Calculated properties

formula; symmetry; case; functional; remark; result
single Co impurity atom in glassy SiO2 with 1 OH group to 6 Si; -; charge state +1, ground-state site in each structural model, averaged over models; DFT (r2SCAN); the glass is a bond-switching model; "atoms-in-molecules (AIM) charge on Co 0.82 e; N↑ − N↓ 2 μB"
(CH3)3CNH2 adsorbed on Pt(111); -; -; rev-vdW-DF2; this method missed its lab check on binding energies; "Gibbs adsorption energy within the harmonic approximation at 200 °C and 10 Pa -0.23 eV; Gibbs adsorption energy within the harmonic approximation at 300 °C and 10 Pa 0.03 eV; Gibbs adsorption energy within the harmonic approximation at 400 °C and 10 Pa 0.29 eV"
Si(100)-(2×1), with one H on each dimer atom, after adding 2.5 HCl per nm²; -; one impact of a neutral 25 eV Ar atom, impacting along the normal, with in-plane distances of 0.89 Å from H (0.8 Å below the surface top) and 0.40 Å from Si (2.1 Å below the surface top), at 0 K; PBEsol molecular dynamics; "not checked against measurements; one trajectory, not a mean"; "kinetic energy E_k of Ar after scattering from the surface 1.14 eV; energy ratio E_1/E_0 of the scattered Ar projectile 4.6 %"
amorphous Ga-Zn mixed oxide with a molar Ga-to-Zn ratio of 1:2; -; "O atom (bonded to 1 Ga and 3 Zn; 2.93 Å from the defect) at an O vacancy (charge 0; the missing O was bonded to 4 Zn; nearest metals Zn at 1.7 Å, Zn at 1.8 Å, Zn at 2.0 Å, Zn at 3.1 Å and Zn at 3.3 Å)"; DFT (r2SCAN); "such values missed their lab check; a learned potential made the glass"; "C_Q (e²qQ/h) of ¹⁷O 4.19 MHz; EFG tensor asymmetry 0.42"
(111) face of TiN with NH filling all positions of the missing next nitrogen layer; -; C atom (bonded to O, and to N of the surface) of intact adsorbed CO, 1.08 nm⁻² coverage; r2SCAN on r2SCAN+rVV10 geometries; "an idealized termination; a bond of the surface opens"; "C Bader charge (ground state) 1.95 e; final-state Bader charge of C, including the core-hole charge 0.33 e; change in adsorbate Bader electron population from the ground state to the core-hole state (overestimates electron transfer) 1.93"
I-covered Al(100) at a coverage of 12.6 I atoms/nm², starting from the clean surface; -; 1.27 nm^2 surface supercell; r2SCAN+rVV10; "a lower structure may exist; a rebuilt layer, which a real surface needn't reach"; N_broken (back bonds, per cell) 32
amorphous In-Zn mixed oxide with a molar In-to-Zn ratio of 5:1; -; "O atom (bonded to 4 In; 3.45 Å from the defect) at an O vacancy (charge +2; the missing O was bonded to 1 In and 2 Zn; nearest metals In at 2.2 Å, Zn at 2.3 Å, Zn at 2.5 Å, In at 3.2 Å and In at 3.7 Å)"; HSE06 on r2SCAN geometries; "such values missed their lab check; a learned potential made the glass"; C_Q (e²qQ/h) of ¹⁷O 2.02 MHz
thermal ALD of TiAl on Al-terminated γ-TiAl(110) from Ti(CH3)Cl3, then Al(N(CH3)2)3, then H2; -; doses: 10 Pa for 2 s then 100 Pa for 10 s then 100 Pa for 10 s, with 5 s purges; a mean-field microkinetic model on r2SCAN+rVV10//rev-vdW-DF2 (worse than guessing on published processes); "this model missed its lab check; growth from the precursor alone may be false; the model has no sink for the precursor's carbon, so any that stays limits growth; saturation is unsure, as dense layers rebuild the surface; the slab's lower magnetic state isn't used; no growth of TiAl, with solid TiC favoured; that may be false, as this functional puts deposition too far uphill; the precursor alone deposits more if its residues can form a compound"; "net per-cycle Al growth at 400 °C 0.00 atoms/nm²; net per-cycle Ti growth at 400 °C 0.0095 atoms/nm²"
rhombohedral YOF; R-3m, rhombohedral; N on the O site (N_{O}); r2SCAN with HSE06 band edges; this method missed its lab check on levels; "zero-phonon line energy E_ZPL for capture of an electron by the defect with charge 0 4.14 eV; lattice relaxation energy for electron capture by the 0 charge state 1.23 eV; average vibrational quantum for electron capture by a centre of charge 0 49 meV; lower limit of the Huang-Rhys parameter for electron capture at q = 0 25.0; configuration-coordinate crossing-point barrier for electron capture by the 0 charge state 1.72 eV; PL FWHM (300 K, electron capture, initial charge 0) 0.67 eV"
amorphous indium gallium zinc oxide with an atomic ratio of In:Ga:Zn = 2:1:3; -; O atom (bonded to 1 Ga and 3 Zn at 1.94 to 2.05 Å), quenched, defect-free, sample ID 5; HSE06 on r2SCAN geometries; "such values missed their lab check; a learned potential made the glass"; C_Q (e²qQ/h) of ¹⁷O -2.32 MHz
amorphous InGaZnO4 (cooled at 3 K/ps); -; "Zn atom (bonded to 5 O; to 4 O without the defect; 3.88 Å from the defect) at an O vacancy (charge 0; the missing O was bonded to 1 In, 1 Ga and 1 Zn; nearest metals Zn at 1.5 Å, In at 1.6 Å, Ga at 2.6 Å, Ga at 3.3 Å and In at 3.7 Å)"; DFT (r2SCAN); "not checked against measurements; a learned potential made the glass; with the core hole its sign may differ"; "Zn 1s binding energy shift without final-state effects, relative to the Zn average in the defect-free film -0.46 eV; initial-state ΔBE(Zn 1s) vs. the same atom without the defect -0.46 eV"
hexagonal La2O3; P-3m1; Hf on La's site next to Sr on La's site, charge -2, on the O site with 4 La at 2.37 to 2.45 Å; DFT (r2SCAN); such values missed their lab check, which had only other elements; "La 3d binding energy shift relative to defect-free bulk in the initial-state approximation (single atom 2.3 Å from the defect centre) -0.26 eV; La 3d binding energy shift relative to defect-free bulk in the initial-state approximation (single atom 3.0 Å from the defect centre) -0.22 eV; La 3d binding energy shift relative to defect-free bulk in the initial-state approximation (single atom 3.7 Å from the defect centre) -0.40 eV; La 3d binding energy shift relative to defect-free bulk in the initial-state approximation (single atom 4.1 Å from the defect centre) -0.42 eV; La 3d binding energy shift relative to defect-free bulk in the initial-state approximation (single atom 4.7 Å from the defect centre) -0.21 eV; La 3d binding energy shift relative to defect-free bulk in the initial-state approximation (single atom 5.0 Å from the defect centre) -0.46 eV"
reaction Hf(MeCp)2* → Hf(MeCp)* + (MeCp)* on Hf/N-terminated HfN(100); -; -; r2SCAN+rVV10//rev-vdW-DF2; this method puts whole depositions too far uphill; reaction energy for separately adsorbed reactants and products 0.11 eV
GaN; P63mc, hexagonal; Cu substituting for Ga at an undissociated basal screw dislocation, Burgers vector 1/3⟨11-20⟩, line along ⟨11-20⟩, core structure: shuffle set, in the middle of a six-membered ring, one defect per 12.7 Å of line; DFT (r2SCAN); this method missed its lab check in Si; "dislocation binding energy of the defect with charge -1, positive if attractive 1.28 eV; dislocation binding energy of the defect with charge 0, positive if attractive 1.22 eV"
clean InN(0001)-(2×2) with In adatoms; -; "reaction HCl(g) → Cl* + H* (dissociative adsorption; Cl goes to the In adatom and H to the In rest atom) at an adatom and the nearest rest atom (bare In and bare In), periodic surface cell, 1.30 nm²"; transition-state theory on HSE06-D3(BJ)//r2SCAN+rVV10; "r2SCAN+rVV10 missed its lab check on barriers; a barrierless path may exist; the path was followed in a higher electronic state"; "common logarithm of the barrier-crossing frequency per free site, in s⁻¹, from the gas at 1 Torr and 400 °C 3.4; common logarithm of the barrier-crossing frequency per free site, in s⁻¹, from the gas at 1 Torr and 550 °C 3.4; common logarithm of the barrier-crossing frequency per free site, in s⁻¹, from the gas at 1 Torr and 700 °C 3.4"
OH-terminated m-HfO2(-111) (terminal OH: 2.3 nm⁻², bridging OH: 2.3 nm⁻²); -; "surface Hf atom (bonded to 6 O, and to Se of the adsorbate; 1.8 Å below the adsorbate-free surface's top heavy atom) beside intact adsorbed H2Se, 0.76 nm⁻² coverage"; r2SCAN on r2SCAN+rVV10 geometries; at best metastable, as a reacted form is lower; "Hf Bader charge (ground state) 2.61 e; final-state Bader charge of Hf, including the core-hole charge 2.72 e"
clean In0.5Ga0.5As(110); -; recoil ejection of Ga from the surface, PKA: Ga with 3 Ga–As bonds to the surface, depth from topmost atom: 0.84 Å, direction: outward normal, cell: 1.46 nm², temperature: 0 K; RPBE on r2SCAN geometries; not checked against measurements; vertical dissociation energy for removing a neutral gallium atom at fixed geometry 4.95 eV
gaseous Mg(iPr)2; -; name: diisopropylmagnesium; ωB97X-D3(BJ); -; zero-point energy E_ZP 5.025 eV
dissociation of adsorbed PF into adsorbed F and P on Al-terminated Ni2Al3(10-11); -; -; r2SCAN+rVV10//rev-vdW-DF2; not checked against measurements; reaction energy for separately adsorbed reactants and products -2.53 eV
monoclinic ZrO2; -; pair made of F at an interstitial site and F on the O site (F_{i}–F_{O}), charge +1, spin 1/2, on the O site with 3 Zr at a mean 2.09 Å, about C1 symmetry, nucleus: Zr with 7 O at 2.05 to 2.27 Å, 3.53 Å from the atom with the most spin; hybrid DFT (HSE06); "the isotropic part is numerically unsure by about 3 MHz; the isotropic part lacks core polarization"; isotropic component of the ⁹¹Zr hyperfine tensor 1.60 MHz
amorphous Ga2O3; -; "Ga atom (neighbours O at 1.85, 1.87 and 1.91 Å; H at 1.54 Å; nearest metal Ga at 3.02 Å; 1.54 Å from the defect) at interstitial H (charge -1; as H on metal; nearest metals Ga at 1.5 Å, Ga at 2.2 Å, Ga at 2.7 Å, Ga at 2.8 Å and Ga at 2.9 Å)"; HSE06 ΔSCF on r2SCAN geometries; "not checked against measurements; a learned potential made the glass; usually not the lowest form at this charge; without the cell's charged background, about 0.2 eV higher per unit of positive charge"; Ga 2p core-level shift (CLS) from the mean Ga binding energy in the pristine film -0.32 eV
Si-Si bond-breaking attack of HF2⁻(aq) on the Si(SiH3)F2-SiH3 cluster model of silicon; -; microsolvated by 2 extra waters, 1 mol/L etchant, associative route; LC-ωPBE-D3(BJ)/SMD//B3LYP-D4; this method missed its lab check; "free energy of the pre-reaction complex with respect to the isolated reactants at 25 °C 22.9 kJ/mol; Gibbs free energy of the first intermediate (adduct) relative to the separated reactants at 25 °C 1.5 kJ/mol; Gibbs free energy of TS2 (Si–Si bond cleavage) relative to the separated reactants at 25 °C 77.6 kJ/mol; G(INT2) − G(separated reactants) at 25 °C (bond broken, new group on the center) 73.6 kJ/mol; ΔG of the product complex vs. separated reactants (25 °C) -124.2 kJ/mol"
oxygen vacancy near the interface between amorphous Al2O3 and ZnO(11-20); -; distance from interface 1 into ZnO = 5.5 Å, 4 bonds to Zn; hybrid DFT (HSE06); "one site in one model; this method missed its lab check"; effective correlation energy U_eff at charge state +1 -0.52 eV
added nitrogen atom in amorphous Ru70Ta30; -; in one cell, at the highest saddle of the easiest endless path, with nearby atoms Ru 1.99, Ru 2.07, Ru 2.07, Ta 2.09, Ta 2.09, Ta 2.66 Å away; DFT (r2SCAN); a learned potential made the glass; "AIM charge of N -1.36 e; approx. partial volume V_N 5.2 Å3; max. displacement u_max of the host atoms (reached by Ta) 0.40 Å"
CH3CH2I* → CH3CHI* + H* on Mo(110) precovered with 10.7 O/nm²; -; cell cross-section 1.12 nm^2; r2SCAN+rVV10//rev-vdW-DF2; "the same calculation in rev-vdW-DF2 missed its lab check on clean surfaces' barriers; the layer has a lower arrangement that the search missed; the layer rearranges into a higher form than its reference, and a lower one may exist; further bonds break past the saddle"; energy barrier for the surface reaction from the adsorbed initial state 1.18 eV
adsorbate-free Cu(111); -; "surface Cu atom (bonded to 9 Cu, and to C and Ni of the adsorbate; 0.1 Å above the adsorbate-free surface's top heavy atom; one of 3 alike) beside intact adsorbed Ni(CO)4, 1.14 nm⁻² coverage"; PBEsol ΔSCF on r2SCAN+rVV10 geometries; its lab check passed, but had no case like this; "Cu 2p3/2 BE (vs. E_F, one-point calibration to experiment) 933.33 eV; XPS chemical shift of Cu 2p3/2 from the substrate component 0.52 eV"
4H-SiC; -; pair made of Sc on the Si site and P on the Si site (Sc_{Si}–P_{Si}), 4H polytype, charge state +1, S = 1/2, both on quasi-cubic Si sites, approximately C1 symmetry; PBEsol on HSE06 geometries; -; "N↑ − N↓ summed over all C atoms 0.84 electrons; N↑ − N↓ summed over all P atoms 0.00 electrons; N↑ − N↓ summed over all Sc atoms 0.10 electrons; N↑ − N↓ summed over all Si atoms 0.06 electrons"
SnS-type monolayer SnS; -; at -1% biaxial strain, in a form that is relaxed from a start with the two planes slid opposite ways, and the metals close together between the chalcogens, on the polar form's lattice; DFT (r2SCAN); not checked against measurements; energy referenced to the polar state 350.99 meV per 4-atom cell
Al2O3/Al0.25Ga0.75N(0001); -; "Al atom (bonded to 5 O at 1.78 to 1.89 Å; 1.7 Å from the defect's centre; 4.2 Å into the amorphous Al2O3 from the interface at the Ga face (0001) of Al0.25Ga0.75N) at an O vacancy (charge +2; 2.7 Å into the amorphous Al2O3 from the interface at the Ga face (0001) of Al0.25Ga0.75N) in a stack"; r2SCAN ΔSCF on HSE06 geometries; "atoms' shifts narrowly missed their lab check; one small model of the interface; the glass has partly ordered; the frozen core made Al's shifts 12% off in test molecules; includes this model's interface dipole"; ΔE_B(Al 2p) with respect to the mean E_B inside the Al0.25Ga0.75N without the defect 2.10 eV
the reaction N2O* → N2* + O* on Ir(111) precovered with 3.1 acac per nm²; -; 1.61 nm² cell, acac: acetylacetonate; optB88-vdW//rev-vdW-DF2; "not checked against measurements; an adsorbed state may be short-lived; the layer rearranges into a lower form than its reference; the layer has a lower arrangement that the search missed; the search may have missed a lower arrangement of the layer"; reaction energy for separately adsorbed reactants and products -1.64 eV
amorphous In-Zn mixed oxide with a molar In-to-Zn ratio of 1:2; -; "O atom (bonded to 1 In and 3 Zn; 3.18 Å from the defect) at an O vacancy (charge +2; the missing O was bonded to 2 In and 2 Zn; nearest metals In at 2.2 Å, Zn at 2.2 Å, In at 2.3 Å, Zn at 2.8 Å and Zn at 3.4 Å)"; DFT (r2SCAN); "such values missed their lab check; a learned potential made the glass; the sign means little, as η is near 1"; "C_Q (e²qQ/h) of ¹⁷O -2.27 MHz; EFG tensor asymmetry 0.96"
amorphous In-Zn oxide (In:Zn = 1:3); -; "O atom (bonded to 2 In and 2 Zn; 2.70 Å from the defect) at an O vacancy holding one H (charge -1; as H on metal; the missing O was bonded to 1 In and 3 Zn; nearest metals Zn at 1.3 Å, In at 2.0 Å, Zn at 2.1 Å, Zn at 2.3 Å and Zn at 3.1 Å)"; LAK on r2SCAN geometries; "such values missed their lab check; a learned potential made the glass; it may ionize in a larger cell; metals trap two of the electrons, and in HSE06 such forms are almost never as stable as charge +1; the sign means little, as η is near 1"; C_Q (e²qQ/h) of ¹⁷O -2.50 MHz